Computed values

CoC2N2S2 (C2/m) (under 2 GPa pressure) was studied in rVV10 (remark: doubtful; without LO-TO splitting), where its highest phonon wavenumber at q = 0 (without LO–TO splitting) equals 2120 cm^-1.
ScGaAl2N4 (P-42m) was studied in TASK, where its average electron effective mass equals 0.49 m_e.
CdZn2STeSe (C2) was studied in r2SCAN, where its lowest zone-centre optic mode frequency (negative when imaginary) equals 49.50 cm^-1, its mean high-frequency relative permittivity equals 6.678 and its orientationally averaged refractive index in the long-wavelength limit equals 2.584.
Within r2SCAN, A15 V3Au (biaxial ε∥ = +1.6%, (110) plane) is found to have a density of 10.08 g/cm3, an average nearest-neighbour interatomic distance of 2.488 Å, a minimum first-shell distance around V of 2.398 Å, a largest V–ligand distance in the first coordination shell of 3.016 Å and a strain component in the direction normal to (110) of -1.557 %.
Within r2SCAN, InAl4Sb5 (I-4m2) is found to have a hole eff. mass (directional harmonic avg.) of 0.187 m_e.
Within HSE06+D3(BJ), Sb2SnSe5 (P1) is found to have a theoretical bandgap of 2.12 eV.
Within HSEsol, YIrAl (P-62m) is found to have a theoretical bandgap of 0.00 eV.
Within r2SCAN-L, La3ScS (Pm-3m) is found to have a formation energy of -0.73 eV/atom.
Within MACE-MPA-0 (machine-learned potential), Y2NiZnC (P4/mmm) is found to have a volume per atom of 18.2 Å^3/atom.
Cs4SnPbSb4 (I222) was studied in r2SCAN, where its hole eff. mass (directional harmonic avg.) equals 0.866 m_e, its frequency of the highest optical mode at Γ in the computed cell equals 170.9 cm^-1 and its Cs2SnSb2–Cs2PbSb2 mixing energy (Ibam endmembers as reference) equals 0.442 meV per atom.
Ba3SrAu2O4Br2 (Cm) (same cell size and shape as Ba3SrAu2O4I2) was studied in DD-r2SCANH+SOC, where its theoretical lowest direct band-gap energy E_dir equals 4.671 eV.
Within PBEsol, InGeSb (R-3m) is found to have a bulk modulus of 45 GPa.
Zr2C (C2/m) was studied in PET-OMat-S (machine-learned potential), where its frequency of the highest optical mode at Γ in the computed cell equals 561.6 cm^-1.
Cs2AuCuSe2 (C2/m) was studied in r2SCAN, where its volume per atom equals 38.4 Å^3/atom.
PtPd (I41/amd) was studied in EAM (force field), where its volume per atom equals 14.7 Å^3/atom.
Within PBEsol, PdNiGa (P4/nmm) is found to have a ρλ figure of merit for basal-plane transport of 9.134 10⁻¹⁶ Ω m², a c-axis resistivity–mean free path product of 10.63 10⁻¹⁶ Ω m² and a ν_VRH of 0.408.
Within PBEsol, In4GaAs3Sb2 (Cm) is found to have a volume per atom of 29.4 Å^3/atom.
SnSiGe2 (P3m1) was studied in SG4, where its theoretical bandgap equals 0.00 eV.
TlMgScI2Br4 (C2) was studied in PET-OMAD-S+D3(BJ) (machine-learned potential) (remark: without LO-TO splitting), where its highest phonon wavenumber at q = 0 (without LO–TO splitting) equals 277 cm^-1.
Within r2SCAN+D3(BJ), Pd3Au (I4/mmm) (biaxial ε∥ = -0.75%, (100) plane) is found to have an electronic density of states near the Fermi level (within about 0.2 eV) of 1.467 states/eV per atom, a mean Fermi velocity ⟨vF⟩ of 2.507 10⁵ m/s, a strain energy Es of 0.490 meV per atom and an average in-plane stress (tensile positive) of -0.692 GPa.
MgCuPd2 (P4/mmm) was studied in HSE06, where its formation energy equals -0.62 eV/atom.
Co7Al (Fm-3m) (under uniaxial strain of +0.75% in the [001] direction) was studied in MEAM (force field) (remark: without LO-TO splitting), where its highest phonon wavenumber at q = 0 (without LO–TO splitting) equals 312 cm^-1.
Within AM05, Li2TaNbO6 (Imm2) is found to have an average electron effective mass of 0.56 m_e.
CdGaSbTe (R3m) (biaxial ε∥ = +2.25%, (0001) plane) was studied in HSE06, where its theoretical lowest direct band-gap energy E_dir equals 0.316 eV, its strain energy Es equals 8.995 meV per atom and its average in-plane stress (tensile positive) equals 2.076 GPa.